| Compound | Space group | Case | Theory | Remark | Result |
|---|---|---|---|---|---|
| monoclinic ZrO2 | P21/c, No. 14 | point defect Sr_Zr, in the growth that favours it most, with chemical potentials relative to the elements of -5.67 eV for Sr and -9.04 eV for Zr | r2SCAN with HSE06 band edges + a polaron self-interaction correction | not checked against measurements | defect formation energy ΔHD,q (q = -1, EF = EV) 5.37 eV |
| zinc-blende BN | - | point defect Li_i, in the growth that favours it most, with chemical potentials relative to the elements of -0.26 eV for Li | r2SCAN with HSE06 band edges + a hydrogenic model with r2SCAN's band mass | a lower state may be missing; not checked against measurements | defect formation energy ΔHD,q (q = 0, EF = EV) 7.51 eV |
| diamond-cubic Ge | Fd-3m, No. 227 | point defect Pd_i, in the growth that favours it most, with chemical potentials relative to the elements of -0.84 eV for Pd | r2SCAN with HSE06 band edges | an unsure finite-size correction; a lower state may be missing; the defect may not keep this charge in a larger cell; not checked against measurements | defect formation energy ΔHD,q (q = +2, EF = EV) 2.27 eV; defect formation energy ΔHD,q (q = +1, EF = EV) 2.15 eV |
| B-Ta2O5 | C2/c | Ag on Ta's site, in the growth that favours it most, with chemical potentials relative to the elements of 0 eV for Ag and -8.07 eV for Ta | r2SCAN with HSE06 band edges | not checked against measurements | defect formation energy ΔHD,q (q = -3, EF = EV) 10.78 eV; defect formation energy ΔHD,q (q = -4, EF = EV) 13.78 eV; formation energy (EF = Eg/2) 3.67 eV |
| rutile SnO2 | P42/mnm, No. 136 | point defect B_O, with the pure elements as reservoirs | HSE | not checked against measurements | defect formation energy ΔHD,q (q = +3, EF = EV) -4.11 eV |
| ZnInGaO4 | R3m | Br on O's site, on the 3a site with 1 Ga + 3 Zn neighbours at a mean 1.98 Å, in the growth that favours it most, with chemical potentials relative to the elements of -1.44 eV for Br and -3.03 eV for O | r2SCAN with HSE06 band edges + a hydrogenic model with r2SCAN's band mass | not converged with the cell's size; not checked against measurements | defect formation energy ΔHD,q (q = 0, EF = EV) 1.79 eV |
| tetragonal GeSi3 | P-4m2, No. 115 | point defect Sr_Ge, an ordered alloy, in the growth that favours it most, with chemical potentials relative to the elements of -1.68 eV for Sr and 0 eV for Ge | r2SCAN with HSE06 band edges | not converged with the cell's size; not checked against measurements | defect formation energy ΔHD,q (q = 0, EF = EV) 4.88 eV; defect formation energy ΔHD,q (q = -1, EF = EV) 5.46 eV; defect formation energy ΔHD,q (q = -2, EF = EV) 6.35 eV; formation energy (EF = Eg/2) 4.88 eV |
| PbZrO3 | Pbam | Er on Zr's site, in the growth that favours it most, with chemical potentials relative to the elements of -8.09 eV for Er and -9.04 eV for Zr | r2SCAN with HSE06 band edges | the guest's 4f shell is frozen; not checked against measurements | defect formation energy ΔHD,q (q = -1, EF = EV) 1.95 eV; formation energy (EF = Eg/2) 0.02 eV |
| HfZrO4 | P-1 | interstitial Si, an ordered alloy, in the growth that favours it most, with chemical potentials relative to the elements of -0.02 eV for Si | r2SCAN with HSE06 band edges | a lower state may be missing; not checked against measurements | defect formation energy ΔHD,q (q = +2, EF = EV) -3.38 eV; defect formation energy ΔHD,q (q = +1, EF = EV) 1.06 eV; defect formation energy ΔHD,q (q = 0, EF = EV) 5.06 eV |
| cubic AlIn3As4 | P-43m, No. 215 | point defect Mo_Al, an ordered alloy, in the growth that favours it most, with chemical potentials relative to the elements of -0.35 eV for Mo and -0.92 eV for Al | r2SCAN+rVV10 with HSE06 band edges | not converged with the cell's size; not checked against measurements | defect formation energy ΔHD,q (q = +2, EF = EV) 1.66 eV |
| alpha-GeTe | R3m | Hf on Ge's site, in the growth that favours it most, with chemical potentials relative to the elements of -2.86 eV for Hf and 0 eV for Ge | r2SCAN+rVV10 with HSE06 band edges | not checked against measurements | defect formation energy ΔHD,q (q = +2, EF = EV) 1.14 eV; formation energy (EF = Eg/2) 1.86 eV |
| CaF2 | Fm-3m | vanadium (V, which isn't a vacancy) on Ca's site, in the growth that favours it most, with chemical potentials relative to the elements of 0 eV for V and -3.54 eV for Ca | r2SCAN with HSE06 band edges | not checked against measurements | defect formation energy ΔHD,q (q = +2, EF = EV) -7.08 eV; defect formation energy ΔHD,q (q = +1, EF = EV) -4.85 eV; defect formation energy ΔHD,q (q = 0, EF = EV) 0.78 eV; defect formation energy ΔHD,q (q = -1, EF = EV) 9.42 eV; defect formation energy ΔHD,q (q = -2, EF = EV) 18.78 eV; formation energy (EF = Eg/2) -0.13 eV |
| 4H-SiC | - | point defect Zr_C, on the 2a site with 4 Si neighbours at a mean 1.89 Å, in the growth that favours it most, with chemical potentials relative to the elements of -1.96 eV for Zr and -0.58 eV for C | r2SCAN with HSE06 band edges | not converged with the cell's size; not checked against measurements | defect formation energy ΔHD,q (q = +2, EF = EV) 6.78 eV; defect formation energy ΔHD,q (q = +1, EF = EV) 8.50 eV; defect formation energy ΔHD,q (q = 0, EF = EV) 11.03 eV; defect formation energy ΔHD,q (q = -1, EF = EV) 13.88 eV; defect formation energy ΔHD,q (q = -2, EF = EV) 17.34 eV; formation energy (EF = Eg/2) 9.92 eV |
| Pb2ZrTiO6 | R3m | Si on Zr's site, in the growth that favours it most, with chemical potentials relative to the elements of -7.18 eV for Si and -9.04 eV for Zr | r2SCAN with HSE06 band edges | not checked against measurements | defect formation energy ΔHD,q (q = +2, EF = EV) -0.16 eV; defect formation energy ΔHD,q (q = 0, EF = EV) 0.76 eV; formation energy (EF = Eg/2) 0.76 eV |
| alpha-SnO | P4/nmm | interstitial Ta, in the growth that favours it most, with chemical potentials relative to the elements of -3.77 eV for Ta | r2SCAN+rVV10 with HSE06 band edges | an unsure finite-size correction; a lower state may be missing; not checked against measurements | defect formation energy ΔHD,q (q = +2, EF = EV) 5.53 eV; defect formation energy ΔHD,q (q = +1, EF = EV) 5.66 eV; defect formation energy ΔHD,q (q = 0, EF = EV) 5.88 eV; defect formation energy ΔHD,q (q = -1, EF = EV) 6.92 eV; formation energy (EF = Eg/2) 5.80 eV |
| cubic ZnTe | F-43m, No. 216 | point defect Ga_Zn, in the growth that favours it most, with chemical potentials relative to the elements of 0 eV for Ga and -0.24 eV for Zn | r2SCAN+rVV10 with HSE06 band edges | not checked against measurements | defect formation energy ΔHD,q (q = +1, EF = EV) -0.60 eV; defect formation energy ΔHD,q (q = -1, EF = EV) 2.84 eV |
| InSb-I | - | point defect Cl_Sb, in the growth that favours it most, with chemical potentials relative to the elements of -2.02 eV for Cl and -0.41 eV for Sb | r2SCAN+rVV10 with HSE06 band edges | an unsure finite-size correction; not checked against measurements | defect formation energy ΔHD,q (q = +2, EF = EV) 0.71 eV; formation energy (EF = Eg/2) 1.07 eV |
| beta-Ga2O3 | C2/m | F on O's site, on the 4i site with 3 Ga neighbours at a mean 1.91 Å, in the growth that favours it most, with chemical potentials relative to the elements of -3.82 eV for F and -3.37 eV for O | r2SCAN with HSE06 band edges | not checked against measurements | defect formation energy ΔHD,q (q = +1, EF = EV) -3.06 eV; formation energy (EF = Eg/2) -0.96 eV |
| sapphire (Al2O3) | - | point defect Ag_i, with the pure elements as reservoirs | HSE | a lower state may be missing; not checked against measurements | defect formation energy ΔHD,q (q = -1, EF = EV) 18.53 eV |
| cubic diamond (C) | - | point defect Mo_i, in the growth that favours it most, with chemical potentials relative to the elements of -0.43 eV for Mo | r2SCAN with HSE06 band edges | a lower state may be missing; not converged with the cell's size; an unsure finite-size correction; not checked against measurements | defect formation energy ΔHD,q (q = +2, EF = EV) 19.03 eV |
| CdI2-type HfS2 | - | point defect Al_i, in the growth that favours it most, with chemical potentials relative to the elements of -0.38 eV for Al | r2SCAN+rVV10 with HSE06 band edges + a hydrogenic model with r2SCAN's band mass | a lower state may be missing; not checked against measurements | defect formation energy ΔHD,q (q = +2, EF = EV) -2.09 eV; defect formation energy ΔHD,q (q = +1, EF = EV) -0.33 eV; defect formation energy ΔHD,q (q = 0, EF = EV) 1.50 eV |
| monoclinic As2Se3 | C2/m, No. 12 | point defect Cl_Se, on the 4i site with 3 As neighbours at a mean 2.62 Å, in the growth that favours it most, with chemical potentials relative to the elements of -1.2 eV for Cl and -0.2 eV for Se | r2SCAN+rVV10 with HSE06 band edges | not checked against measurements | defect formation energy ΔHD,q (q = +1, EF = EV) -0.15 eV; defect formation energy ΔHD,q (q = 0, EF = EV) 0.85 eV; defect formation energy ΔHD,q (q = -1, EF = EV) 1.35 eV; formation energy (EF = Eg/2) 0.38 eV |
| α-Si3N4 | - | point defect Zr_Si, on the 6c site with 4 N neighbours at a mean 1.74 Å, in the growth that favours it most, with chemical potentials relative to the elements of -2.88 eV for Zr and -1.6 eV for Si | r2SCAN with HSE06 band edges | not converged with the cell's size; not checked against measurements | defect formation energy ΔHD,q (q = 0, EF = EV) 1.87 eV; defect formation energy ΔHD,q (q = -1, EF = EV) 6.90 eV; defect formation energy ΔHD,q (q = -2, EF = EV) 12.57 eV; formation energy (EF = Eg/2) 1.87 eV |
| cubic AlSb | F-43m, No. 216 | point defect Cl_i, with the pure elements as reservoirs | HSE | a lower state may be missing; not converged with the cell's size; not checked against measurements | defect formation energy ΔHD,q (q = +1, EF = EV) 0.16 eV |